First-principles data

r2SCAN+U run on Fe(SeO₄)F (space group C2/c, no. 15) finished: iron 3d occupation number per atom = 5.6, DOS-weighted average of E − E_VBM over occupied Fe 3d states = -5.59 eV, selenium 4p occupation number per atom = 1.4, DOS-weighted average of E − E_VBM over occupied Se 4p states = -5.45 eV, oxygen 2p occupation number per atom = 4.9, DOS-weighted average of E − E_VBM over occupied O 2p states = -2.31 eV
r2SCAN+rVV10 run on C13H12F3IN2 (space group P-1) finished: iodine 5p occupation number per atom = 4.8, DOS-weighted average of E − E_VBM over occupied I 5p states = -1.95 eV, fluorine 2p occupation number per atom = 5.2, DOS-weighted average of E − E_VBM over occupied F 2p states = -6.93 eV
r²SCAN run on K₂NHS₂O₆ (space group C2/c, no. 15) finished: potassium 3p occupation number per atom = 6.0, DOS-weighted average of E − E_VBM over occupied K 3p states = -11.17 eV, nitrogen 2p occupation number per atom = 4.3, DOS-weighted average of E − E_VBM over occupied N 2p states = -4.71 eV, hydrogen 1s occupation number per atom = 0.5, DOS-weighted average of E − E_VBM over occupied H 1s states = -8.00 eV
r²SCAN run on Ba₅Sr₂₄ (space group R3m, no. 160) finished: barium 5p occupation number per atom = 6.0, barycentre of the filled part of the Ba 5p band referenced to the Fermi energy = -14.79 eV
r²SCAN run on Rb₂La₂IrO₇ (space group R-3c, no. 167) finished: rubidium 4p occupation number per atom = 5.9, DOS-weighted average of E − E_VBM over occupied Rb 4p states = -9.66 eV, lanthanum 5d occupation number per atom = 1.2, DOS-weighted average of E − E_VBM over occupied La 5d states = -2.34 eV, lanthanum 4f occupation number per atom = 0.2, DOS-weighted average of E − E_VBM over occupied La 4f states = -1.51 eV
r²SCAN run on KHoSiS₄ (space group P2₁, no. 4) finished: potassium 3p occupation number per atom = 6.0, DOS-weighted average of E − E_VBM over occupied K 3p states = -12.82 eV, holmium 5d occupation number per atom = 1.7, silicon 3p occupation number per atom = 2.2, sulfur 3p occupation number per atom = 4.8, DOS-weighted average of E − E_VBM over occupied S 3p states = -1.83 eV
r²SCAN run on Pd8Bi2Sb (space group C2/m) finished: palladium 4d occupation number per atom = 9.4, barycentre of the filled part of the Pd 4d band referenced to the Fermi energy = -2.77 eV, bismuth 6s occupation number per atom = 1.7, barycentre of the filled part of the Bi 6s band referenced to the Fermi energy = -11.27 eV, bismuth 6p occupation number per atom = 3.1, barycentre of the filled part of the Bi 6p band referenced to the Fermi energy = -3.99 eV
r2SCAN+rVV10 run on C₁₅H₁₁N₃O₃ (space group Cc, no. 9) finished: nitrogen 2p occupation number per atom = 3.1, DOS-weighted average of E − E_VBM over occupied N 2p states = -6.63 eV
r²SCAN run on Li₂MgHfSe₄ (space group P2/m, no. 10) finished: hafnium 5d occupation number per atom = 2.6, selenium 4p occupation number per atom = 5.0, DOS-weighted average of E − E_VBM over occupied Se 4p states = -2.25 eV
r²SCAN run on La₂Sc₄Si₃O₂ (space group I4/mmm, no. 139) finished: lanthanum 5d occupation number per atom = 2.1, barycentre of the filled part of the La 5d band referenced to the Fermi energy = -2.06 eV, lanthanum 4f occupation number per atom = 0.1, barycentre of the filled part of the La 4f band referenced to the Fermi energy = -1.66 eV, scandium 3d occupation number per atom = 1.7, barycentre of the filled part of the Sc 3d band referenced to the Fermi energy = -2.92 eV
r2SCAN+U run on CrSnVO₆ (space group P4₂nm, no. 102) finished: chromium 3d occupation number per atom = 4.0, DOS-weighted average of E − E_VBM over occupied Cr 3d states = -2.24 eV, tin 5s occupation number per atom = 0.6, DOS-weighted average of E − E_VBM over occupied Sn 5s states = -7.27 eV, tin 5p occupation number per atom = 0.8, DOS-weighted average of E − E_VBM over occupied Sn 5p states = -4.99 eV
r2SCAN+U run on Bi₂MnSbO₈ (space group Cmmm, no. 65) finished: antimony 5s occupation number per atom = 0.7, barycentre of the filled part of the Sb 5s band referenced to the Fermi energy = -9.21 eV, antimony 5p occupation number per atom = 1.1, barycentre of the filled part of the Sb 5p band referenced to the Fermi energy = -5.82 eV, oxygen 2p occupation number per atom = 5.0, barycentre of the filled part of the O 2p band referenced to the Fermi energy = -3.79 eV
r2SCAN+rVV10 run on K₃Ca₂SnCl₉ (space group P-3m1, no. 164) finished: potassium 3p occupation number per atom = 6.0, DOS-weighted average of E − E_VBM over occupied K 3p states = -13.34 eV, tin 5s occupation number per atom = 2.0, DOS-weighted average of E − E_VBM over occupied Sn 5s states = -4.06 eV, tin 5p occupation number per atom = 1.3, chlorine 3p occupation number per atom = 5.7
r²SCAN run on Ca₄Zn₂Ga (space group R-3m, no. 166) finished: zinc 3d occupation number per atom = 10, barycentre of the filled part of the Zn 3d band referenced to the Fermi energy = -7.41 eV, gallium 4s occupation number per atom = 1.7, barycentre of the filled part of the Ga 4s band referenced to the Fermi energy = -5.82 eV, gallium 4p occupation number per atom = 3.6, barycentre of the filled part of the Ga 4p band referenced to the Fermi energy = -1.43 eV
r²SCAN run on Sr₃PtGa₁₀O₂₀ (space group C2/m, no. 12) finished: oxygen 2p occupation number per atom = 5.0, DOS-weighted average of E − E_VBM over occupied O 2p states = -3.01 eV
r2SCAN+U run on Na₄Ni₇(PO₄)₆ (space group Cm, no. 8) finished: nickel 3d occupation number per atom = 8.2, DOS-weighted average of E − E_VBM over occupied Ni 3d states = -2.52 eV, phosphorus 3p occupation number per atom = 1.0, DOS-weighted average of E − E_VBM over occupied P 3p states = -5.63 eV, oxygen 2p occupation number per atom = 5.1, DOS-weighted average of E − E_VBM over occupied O 2p states = -3.41 eV
r²SCAN run on HfZrCu₂Ga₂ (space group P-6m2, no. 187) finished: hafnium 5d occupation number per atom = 3.0, barycentre of the filled part of the Hf 5d band referenced to the Fermi energy = -2.34 eV, zirconium 4d occupation number per atom = 3.2, barycentre of the filled part of the Zr 4d band referenced to the Fermi energy = -2.16 eV, copper 3d occupation number per atom = 9.6, barycentre of the filled part of the Cu 3d band referenced to the Fermi energy = -3.49 eV
r²SCAN run on Y₃IrPtIn₃ (space group P-6, no. 174) finished: yttrium 4d occupation number per atom = 2.1, barycentre of the filled part of the Y 4d band referenced to the Fermi energy = -2.52 eV, iridium 5d occupation number per atom = 8.1, barycentre of the filled part of the Ir 5d band referenced to the Fermi energy = -2.37 eV, platinum 5d occupation number per atom = 9.0, barycentre of the filled part of the Pt 5d band referenced to the Fermi energy = -3.32 eV
r²SCAN run on Hf₂TcRu (space group Fm-3m, no. 225) finished: hafnium 5d occupation number per atom = 2.9, barycentre of the filled part of the Hf 5d band referenced to the Fermi energy = -2.16 eV, technetium 4d occupation number per atom = 6.3, barycentre of the filled part of the Tc 4d band referenced to the Fermi energy = -1.58 eV, ruthenium 4d occupation number per atom = 7.4, barycentre of the filled part of the Ru 4d band referenced to the Fermi energy = -2.18 eV
r²SCAN run on La₂CoGaSn (space group P4/mmm, no. 123) finished: tin 5p occupation number per atom = 2.9, barycentre of the filled part of the Sn 5p band referenced to the Fermi energy = -1.28 eV
r2SCAN+rVV10 run on Tl₃Ag₂PaSe₆ (space group C2/m, no. 12) finished: protactinium 5f occupation number per atom = 1.7, barycentre of the filled part of the Pa 5f band referenced to the Fermi energy = -1.23 eV, selenium 4p occupation number per atom = 4.4, barycentre of the filled part of the Se 4p band referenced to the Fermi energy = -2.43 eV
r²SCAN run on Pd₉Au₂Zn (space group P4/mmm, no. 123) finished: palladium 4d occupation number per atom = 9.4, barycentre of the filled part of the Pd 4d band referenced to the Fermi energy = -2.38 eV, gold 5d occupation number per atom = 9.7, barycentre of the filled part of the Au 5d band referenced to the Fermi energy = -4.04 eV, zinc 3d occupation number per atom = 10, barycentre of the filled part of the Zn 3d band referenced to the Fermi energy = -6.92 eV
r2SCAN+rVV10 run on Rb(NH₃)₂I (space group C2/c, no. 15) finished: rubidium 4p occupation number per atom = 6.0, DOS-weighted average of E − E_VBM over occupied Rb 4p states = -9.43 eV, nitrogen 2p occupation number per atom = 4.4, DOS-weighted average of E − E_VBM over occupied N 2p states = -4.49 eV, hydrogen 1s occupation number per atom = 0.5, DOS-weighted average of E − E_VBM over occupied H 1s states = -6.27 eV
r2SCAN+rVV10 run on SnCl₄·3H₂O (space group P2₁/c, no. 14) finished: tin 5s occupation number per atom = 0.9, DOS-weighted average of E − E_VBM over occupied Sn 5s states = -7.67 eV, tin 5p occupation number per atom = 1.1, DOS-weighted average of E − E_VBM over occupied Sn 5p states = -3.30 eV, oxygen 2p occupation number per atom = 5.0, DOS-weighted average of E − E_VBM over occupied O 2p states = -4.27 eV